Calculated properties

Crystal; Space group; Theory; Aggregate shear-wave velocity VS [km s⁻¹]; Debye temperature from elastic constants [K]
Cu₃TaTi₃; P6mm, no. 183; PET-OMAD-S (machine-learned potential); 2.719; 372.5
AlGa₃Se₈Zn₂; R3̄m, no. 166; MACE-MPA-0+D3(BJ) (machine-learned potential); 2.277; 274.0
TaNb5W4Mo4; Amm2; PET-MAD-S 1.6 (machine-learned potential); 2.433; 316.3
BaSr4O5; C2/m; PBEsol; 3.141; 399.5
BaSrBi4O12; C2/m; SevenNet-l3i5 (machine-learned potential); 2.079; 266.5
Ir₆NbV; P6̄m2, no. 187; r2SCAN; 3.254; 443.1
AlGaP₃Sc; C222, no. 21; PET-OMAD-S (machine-learned potential); 2.606; 312.2
InMgPd₆; Cmmm, no. 65; PET-OMAD-S (machine-learned potential); 2.095; 282.9
AsO₈PSc₂; Amm2, no. 38; PBEsol; 3.801; 545.0
CdHg₅S₂Se₂Te₂; C2, no. 5; PET-OMat-S (machine-learned potential); 1.409; 149.6
Ti4Nb4Mo4CoCu3; P-43m; MACE-MPA-0 (machine-learned potential); 2.589; 348.7
AlCo₈; I4/mmm, no. 139; PBEsol; 3.479; 525.8
Cu2NiIn; Cmcm; SevenNet-l3i5 (machine-learned potential); 1.858; 260.9
Mg₅Ta₃Zr; Imm2, no. 44; r2SCAN; 2.735; 329.1
AgCaNRhSr; Pmmm, no. 47; PBEsol; 2.591; 316.2
Co₄TaTi₅; P4/mmm, no. 123; PBEsol; 2.641; 371.2